Calculated properties

Within LDA, the (11-20) face of SnC (tin carbide) (space group P3m1, trigonal) (7.1 Å film) (remark: doubtful: it includes the strain energy of another functional's geometry) is found to have a surface formation energy of 1.2 J m⁻².
Within PBEsol, the (100) surface of CoFe (space group Cmmm) (8.3 Å film) is found to have a surface formation energy of 2.9 J m⁻².
Within MACE-MPA-0 (machine-learned potential), the (010) face of Ga$_5$P$_2$As$_3$ (space group Cm, monoclinic) (5.9 Å film) is found to have a surface formation energy of 0.6 J m⁻².
Within LDA, the (11-20) face of InAl$_2$BSb$_4$ (space group R3m, rhombohedral) (4.2 Å film) is found to have a surface formation energy of 0.5 J m⁻².